With r²SCAN+U, we obtain for Rb5Mn6F17 in Cmmm a total magnetic moment per atom of 0.00 μ_B/atom.
With G0W0@r²SCAN, before the exciton, we obtain for cubic cesium tin tribromide a theoretical Eg (G0W0, no excitonic correction) of 1.19 eV.
Calculations on CsMgFeTe3 in Cmcm with HSE06 yield a total magnetic moment per atom of 0.00 μ_B/atom.
With PBE, we obtain for Gd3ZnAl in P42nm a ρ_calc of 7.18 g/cm³, a signed distance to the hull of all other phases (positive above) of 26 meV atom⁻¹, an E_coh per atom of 3.41 eV per atom and a D(EF) of 1.29 per eV per atom.